With DFT-PBEsol, we obtain for the (010) surface plane of Sc6Au5Ga intermetallic [#65] (7.1 Å film) an E_vac − EF of 3.78 eV.